Relaxed structures from a DFT study of these cases, among others:
- a bilayer of α-In2Se3-type In2Te3 (fourfold side down) on α-In2Se3-type In2Te3 (fourfold side up) in AcBbA BaAcB stacking; sites lettered from the bottom, anions in capitals
- a bilayer of α-In2Se3-type In2Te3 (fourfold side down) on α-In2Se3-type In2Te3 (fourfold side up) in AcBbA CbBaC stacking; sites lettered from the bottom, anions in capitals
- a bilayer of α-In2Se3-type In2Te3 (fourfold side down) on α-In2Se3-type In2Te3 (fourfold side up) midway between AcBbA BaAcB and AcBbA CbBaC stacking; sites lettered from the bottom, anions in capitals
- a bilayer of α-In2Se3-type In2Te3 (fourfold side down) on α-In2Se3-type In2Te3 (fourfold side up) in AcBbA AcCbA stacking; sites lettered from the bottom, anions in capitals
- a bilayer of α-In2Se3-type In2Te3 (fourfold side down) on α-In2Se3-type In2Te3 (fourfold side up) sliding from AcBbA BaAcB to AcBbA CbBaC stacking; sites lettered from the bottom, anions in capitals
- a bilayer of α-In2Se3-type In2Te3 (fourfold side down) on α-In2Se3-type In2Te3 (fourfold side up) with its upper layer shifted 1/6 of the cell's long diagonal from AcBbA AcCbA stacking; sites lettered from the bottom, anions in capitals
- a bilayer of α-In2Se3-type In2Te3 (fourfold side down) on α-In2Se3-type In2Te3 (fourfold side up) with its upper layer shifted 5/12 of the cell's long diagonal from AcBbA AcCbA stacking; sites lettered from the bottom, anions in capitals
- a bilayer of α-In2Se3-type In2Te3 (fourfold side down) on α-In2Se3-type In2Te3 (fourfold side up) with its upper layer shifted 7/12 of the cell's long diagonal from AcBbA AcCbA stacking; sites lettered from the bottom, anions in capitals

They can include metastable forms, forms that only their symmetry keeps from distorting, and reference structures, such as a clean host or a free molecule. Many lattices were held, and may come from another functional.

A free-standing sheet (4 In and 6 Te atoms), relaxed in r2SCAN+rVV10:
10
Lattice="3.7448 -2.1621 0 3.7448 2.1621 0 0 0 32" pbc="T T F"
Te 0 0 6.518
In 4.993 0 7.985
Te 2.497 0 9.786
In 2.497 0 12.506
Te 0 0 13.871
Te 0 0 18.129
In 4.993 0 19.494
Te 4.993 0 22.214
In 2.497 0 24.015
Te 0 0 25.482

A free-standing sheet (4 In and 6 Te atoms), relaxed in r2SCAN+rVV10 with the layers' lateral shift held:
10
Lattice="3.7448 -2.1621 0 3.7448 2.1621 0 0 0 32" pbc="T T F"
Te 0.283 0 6.901
In 5.299 0 8.365
Te 2.642 0 10.194
In 2.126 0 12.867
Te 7.125 0 14.232
Te 1.613 0 17.768
In 6.611 0 19.133
Te 6.095 0 21.806
In 3.438 0 23.635
Te 0.966 0 25.099

A free-standing sheet (4 In and 6 Te atoms), relaxed in r2SCAN+rVV10:
10
Lattice="3.7448 -2.1621 0 3.7448 2.1621 0 0 0 32" pbc="T T F"
Te 0 0 6.938
In 4.993 0 8.404
Te 2.497 0 10.205
In 2.497 0 12.926
Te 0 0 14.29
Te 2.497 0 17.71
In 0 0 19.074
Te 0 0 21.795
In 4.993 0 23.596
Te 2.497 0 25.062

A free-standing sheet (4 In and 6 Te atoms), relaxed in r2SCAN+rVV10 with the layers' lateral shift held:
10
Lattice="3.7448 -2.1621 0 3.7448 2.1621 0 0 0 32" pbc="T T F"
Te 7.419 0 6.914
In 4.92 0 8.38
Te 2.466 0 10.184
In 2.584 0 12.902
Te 0.086 0 14.265
Te 3.034 0 17.735
In 0.536 0 19.098
Te 0.655 0 21.816
In 5.69 0 23.62
Te 3.191 0 25.086

A free-standing sheet (4 In and 6 Te atoms), relaxed in r2SCAN+rVV10 with the layers' lateral shift held:
10
Lattice="3.7448 -2.1621 0 3.7448 2.1621 0 0 0 32" pbc="T T F"
Te 7.484 0 6.875
In 4.987 0 8.341
Te 2.491 0 10.143
In 2.508 0 12.864
Te 0.007 0 14.228
Te 3.738 0 17.772
In 1.237 0 19.136
Te 1.254 0 21.857
In 6.248 0 23.659
Te 3.751 0 25.125

A free-standing sheet (4 In and 6 Te atoms), relaxed in r2SCAN+rVV10 with the layers' lateral shift held:
10
Lattice="3.7448 -2.1621 0 3.7448 2.1621 0 0 0 32" pbc="T T F"
Te 0.095 0 6.954
In 5.094 0 8.42
Te 2.541 0 10.224
In 2.378 0 12.941
Te 7.368 0 14.304
Te 4.49 0 17.696
In 1.991 0 19.059
Te 1.828 0 21.776
In 6.765 0 23.58
Te 4.274 0 25.046

A free-standing sheet (4 In and 6 Te atoms), relaxed in r2SCAN+rVV10:
10
Lattice="3.7448 -2.1621 0 3.7448 2.1621 0 0 0 32" pbc="T T F"
Te 0 0 6.982
In 4.993 0 8.448
Te 2.497 0 10.249
In 2.497 0 12.971
Te 0 0 14.333
Te 4.993 0 17.667
In 2.497 0 19.029
Te 2.497 0 21.751
In 0 0 23.552
Te 4.993 0 25.018

A free-standing sheet (4 In and 6 Te atoms), relaxed in r2SCAN+rVV10 with the layers' lateral shift held:
10
Lattice="3.7448 -2.1621 0 3.7448 2.1621 0 0 0 32" pbc="T T F"
Te 7.308 0 6.811
In 4.81 0 8.275
Te 2.426 0 10.09
In 2.712 0 12.796
Te 0.22 0 14.161
Te 6.022 0 17.839
In 3.53 0 19.204
Te 3.815 0 21.91
In 1.431 0 23.725
Te 6.423 0 25.189

A free-standing sheet (4 In and 6 Te atoms), relaxed in rev-vdW-DF2:
10
Lattice="3.7648 -2.1736 0 3.7648 2.1736 0 0 0 33" pbc="T T F"
Te 0 0 6.999
In 5.02 0 8.485
Te 2.51 0 10.284
In 2.51 0 13.034
Te 0 0 14.422
Te 0 0 18.578
In 5.02 0 19.966
Te 5.02 0 22.716
In 2.51 0 24.515
Te 0 0 26.001

A free-standing sheet (4 In and 6 Te atoms), relaxed in rev-vdW-DF2 with the layers' lateral shift held:
10
Lattice="3.7648 -2.1736 0 3.7648 2.1736 0 0 0 33" pbc="T T F"
Te 0.348 0 7.447
In 5.4 0 8.931
Te 2.708 0 10.769
In 2.041 0 13.44
Te 7.071 0 14.831
Te 1.713 0 18.169
In 6.743 0 19.56
Te 6.077 0 22.231
In 3.384 0 24.069
Te 0.907 0 25.553

A free-standing sheet (4 In and 6 Te atoms), relaxed in rev-vdW-DF2:
10
Lattice="3.7648 -2.1736 0 3.7648 2.1736 0 0 0 33" pbc="T T F"
Te 0 0 7.427
In 5.02 0 8.914
Te 2.51 0 10.711
In 2.51 0 13.462
Te 0 0 14.851
Te 2.51 0 18.149
In 0 0 19.538
Te 0 0 22.289
In 5.02 0 24.086
Te 2.51 0 25.573

A free-standing sheet (4 In and 6 Te atoms), relaxed in rev-vdW-DF2 with the layers' lateral shift held:
10
Lattice="3.7648 -2.1736 0 3.7648 2.1736 0 0 0 33" pbc="T T F"
Te 7.446 0 7.407
In 4.933 0 8.893
Te 2.468 0 10.694
In 2.617 0 13.441
Te 0.105 0 14.83
Te 3.033 0 18.17
In 0.52 0 19.559
Te 0.669 0 22.306
In 5.735 0 24.107
Te 3.221 0 25.593

A free-standing sheet (4 In and 6 Te atoms), relaxed in rev-vdW-DF2 with the layers' lateral shift held:
10
Lattice="3.7648 -2.1736 0 3.7648 2.1736 0 0 0 33" pbc="T T F"
Te 0 0 7.377
In 5.019 0 8.864
Te 2.507 0 10.662
In 2.514 0 13.413
Te 7.529 0 14.802
Te 3.766 0 18.198
In 1.251 0 19.587
Te 1.258 0 22.338
In 6.275 0 24.136
Te 3.765 0 25.623

A free-standing sheet (4 In and 6 Te atoms), relaxed in rev-vdW-DF2 with the layers' lateral shift held:
10
Lattice="3.7648 -2.1736 0 3.7648 2.1736 0 0 0 33" pbc="T T F"
Te 0.138 0 7.49
In 5.167 0 8.976
Te 2.581 0 10.781
In 2.333 0 13.521
Te 7.35 0 14.909
Te 4.572 0 18.091
In 2.059 0 19.479
Te 1.811 0 22.219
In 6.755 0 24.024
Te 4.255 0 25.51

A free-standing sheet (4 In and 6 Te atoms), relaxed in rev-vdW-DF2:
10
Lattice="3.7648 -2.1736 0 3.7648 2.1736 0 0 0 33" pbc="T T F"
Te 0 0 7.509
In 5.02 0 8.995
Te 2.51 0 10.794
In 2.51 0 13.544
Te 0 0 14.932
Te 5.02 0 18.068
In 2.51 0 19.456
Te 2.51 0 22.206
In 0 0 24.005
Te 5.02 0 25.491

A free-standing sheet (4 In and 6 Te atoms), relaxed in rev-vdW-DF2 with the layers' lateral shift held:
10
Lattice="3.7648 -2.1736 0 3.7648 2.1736 0 0 0 33" pbc="T T F"
Te 7.274 0 7.368
In 4.768 0 8.852
Te 2.412 0 10.676
In 2.809 0 13.398
Te 0.306 0 14.786
Te 5.968 0 18.214
In 3.465 0 19.602
Te 3.863 0 22.324
In 1.507 0 24.148
Te 6.53 0 25.632

A free-standing sheet (4 In and 6 Te atoms), relaxed in optB86b-vdW:
10
Lattice="3.7553 -2.1681 0 3.7553 2.1681 0 0 0 33" pbc="T T F"
Te 0 0 7.008
In 5.007 0 8.495
Te 2.504 0 10.293
In 2.504 0 13.04
Te 0 0 14.431
Te 0 0 18.569
In 5.007 0 19.96
Te 5.007 0 22.707
In 2.504 0 24.505
Te 0 0 25.992

A free-standing sheet (4 In and 6 Te atoms), relaxed in optB86b-vdW with the layers' lateral shift held:
10
Lattice="3.7553 -2.1681 0 3.7553 2.1681 0 0 0 33" pbc="T T F"
Te 0.366 0 7.463
In 5.407 0 8.949
Te 2.718 0 10.789
In 2.007 0 13.446
Te 7.027 0 14.841
Te 1.735 0 18.159
In 6.756 0 19.554
Te 6.045 0 22.211
In 3.355 0 24.051
Te 0.885 0 25.537

A free-standing sheet (4 In and 6 Te atoms), relaxed in optB86b-vdW:
10
Lattice="3.7553 -2.1681 0 3.7553 2.1681 0 0 0 33" pbc="T T F"
Te 0 0 7.432
In 5.007 0 8.92
Te 2.504 0 10.717
In 2.504 0 13.464
Te 0 0 14.856
Te 2.504 0 18.144
In 0 0 19.536
Te 0 0 22.283
In 5.007 0 24.08
Te 2.504 0 25.568

A free-standing sheet (4 In and 6 Te atoms), relaxed in optB86b-vdW with the layers' lateral shift held:
10
Lattice="3.7553 -2.1681 0 3.7553 2.1681 0 0 0 33" pbc="T T F"
Te 7.424 0 7.417
In 4.916 0 8.904
Te 2.459 0 10.704
In 2.616 0 13.446
Te 0.11 0 14.838
Te 3.019 0 18.162
In 0.513 0 19.554
Te 0.671 0 22.296
In 5.724 0 24.096
Te 3.217 0 25.583

A free-standing sheet (4 In and 6 Te atoms), relaxed in optB86b-vdW with the layers' lateral shift held:
10
Lattice="3.7553 -2.1681 0 3.7553 2.1681 0 0 0 33" pbc="T T F"
Te -0.001 0 7.38
In 5.006 0 8.867
Te 2.5 0 10.665
In 2.509 0 13.412
Te 0 0 14.804
Te 3.756 0 18.196
In 1.246 0 19.588
Te 1.255 0 22.335
In 6.26 0 24.133
Te 3.756 0 25.62

A free-standing sheet (4 In and 6 Te atoms), relaxed in optB86b-vdW with the layers' lateral shift held:
10
Lattice="3.7553 -2.1681 0 3.7553 2.1681 0 0 0 33" pbc="T T F"
Te 0.141 0 7.494
In 5.158 0 8.981
Te 2.579 0 10.786
In 2.321 0 13.521
Te 7.326 0 14.911
Te 4.566 0 18.089
In 2.061 0 19.479
Te 1.802 0 22.214
In 6.734 0 24.019
Te 4.24 0 25.506

A free-standing sheet (4 In and 6 Te atoms), relaxed in optB86b-vdW:
10
Lattice="3.7553 -2.1681 0 3.7553 2.1681 0 0 0 33" pbc="T T F"
Te 0 0 7.509
In 5.007 0 8.996
Te 2.504 0 10.794
In 2.504 0 13.541
Te 0 0 14.931
Te 5.007 0 18.069
In 2.504 0 19.459
Te 2.504 0 22.206
In 0 0 24.004
Te 5.007 0 25.491

A free-standing sheet (4 In and 6 Te atoms), relaxed in optB86b-vdW with the layers' lateral shift held:
10
Lattice="3.7553 -2.1681 0 3.7553 2.1681 0 0 0 33" pbc="T T F"
Te 7.253 0 7.373
In 4.752 0 8.859
Te 2.399 0 10.682
In 2.809 0 13.398
Te 0.311 0 14.79
Te 5.947 0 18.21
In 3.45 0 19.602
Te 3.86 0 22.318
In 1.507 0 24.141
Te 6.517 0 25.627

A free-standing sheet (4 In and 6 Te atoms), relaxed in LDA:
10
Lattice="3.693 -2.1322 0 3.693 2.1322 0 0 0 32" pbc="T T F"
Te 0 0 6.676
In 4.924 0 8.136
Te 2.462 0 9.893
In 2.462 0 12.597
Te 0 0 13.96
Te 0 0 18.04
In 4.924 0 19.403
Te 4.924 0 22.107
In 2.462 0 23.864
Te 0 0 25.324

A free-standing sheet (4 In and 6 Te atoms), relaxed in LDA with the layers' lateral shift held:
10
Lattice="3.693 -2.1322 0 3.693 2.1322 0 0 0 32" pbc="T T F"
Te 0.284 0 7.104
In 5.23 0 8.563
Te 2.626 0 10.346
In 2.084 0 12.998
Te 7.01 0 14.365
Te 1.607 0 17.635
In 6.533 0 19.002
Te 5.991 0 21.654
In 3.387 0 23.437
Te 0.947 0 24.896

A free-standing sheet (4 In and 6 Te atoms), relaxed in LDA:
10
Lattice="3.693 -2.1322 0 3.693 2.1322 0 0 0 32" pbc="T T F"
Te 0 0 7.127
In 4.924 0 8.588
Te 2.462 0 10.345
In 2.462 0 13.051
Te 0 0 14.418
Te 2.462 0 17.582
In 0 0 18.949
Te 0 0 21.655
In 4.924 0 23.412
Te 2.462 0 24.873

A free-standing sheet (4 In and 6 Te atoms), relaxed in LDA with the layers' lateral shift held:
10
Lattice="3.693 -2.1322 0 3.693 2.1322 0 0 0 32" pbc="T T F"
Te 7.318 0 7.11
In 4.853 0 8.57
Te 2.426 0 10.329
In 2.55 0 13.031
Te 0.086 0 14.397
Te 2.991 0 17.603
In 0.528 0 18.969
Te 0.651 0 21.671
In 5.61 0 23.43
Te 3.146 0 24.89

A free-standing sheet (4 In and 6 Te atoms), relaxed in LDA with the layers' lateral shift held:
10
Lattice="3.693 -2.1322 0 3.693 2.1322 0 0 0 32" pbc="T T F"
Te 7.383 0 7.08
In 4.921 0 8.541
Te 2.457 0 10.298
In 2.47 0 13.003
Te 0.003 0 14.368
Te 3.69 0 17.632
In 1.223 0 18.997
Te 1.236 0 21.702
In 6.158 0 23.459
Te 3.696 0 24.92

A free-standing sheet (4 In and 6 Te atoms), relaxed in LDA with the layers' lateral shift held:
10
Lattice="3.693 -2.1322 0 3.693 2.1322 0 0 0 32" pbc="T T F"
Te 0.118 0 7.195
In 5.048 0 8.655
Te 2.523 0 10.417
In 2.313 0 13.115
Te 7.232 0 14.481
Te 4.463 0 17.519
In 1.995 0 18.885
Te 1.786 0 21.583
In 6.646 0 23.345
Te 4.19 0 24.805

A free-standing sheet (4 In and 6 Te atoms), relaxed in LDA:
10
Lattice="3.693 -2.1322 0 3.693 2.1322 0 0 0 32" pbc="T T F"
Te 0 0 7.225
In 4.924 0 8.685
Te 2.462 0 10.443
In 2.462 0 13.148
Te 0 0 14.514
Te 4.924 0 17.486
In 2.462 0 18.852
Te 2.462 0 21.557
In 0 0 23.315
Te 4.924 0 24.775

A free-standing sheet (4 In and 6 Te atoms), relaxed in LDA with the layers' lateral shift held:
10
Lattice="3.693 -2.1322 0 3.693 2.1322 0 0 0 32" pbc="T T F"
Te 7.202 0 7.009
In 4.741 0 8.468
Te 2.383 0 10.238
In 2.681 0 12.927
Te 0.227 0 14.292
Te 5.928 0 17.708
In 3.474 0 19.073
Te 3.772 0 21.762
In 1.414 0 23.532
Te 6.339 0 24.991

A free-standing sheet (4 In and 6 Te atoms), relaxed in r2SCAN+rVV10 with the layers' lateral shift held:
10
Lattice="3.7448 -2.1621 0 3.7448 2.1621 0 0 0 32" pbc="T T F"
Te 3.727 2.035 6.857
In 4.972 -0.135 8.323
Te 2.481 -0.059 10.13
In 2.526 0.161 12.842
Te 3.771 -2.002 14.205
Te 3.719 0.38 17.795
In 1.219 0.38 19.158
Te 1.264 0.599 21.87
In 6.263 0.675 23.677
Te 3.763 0.668 25.143
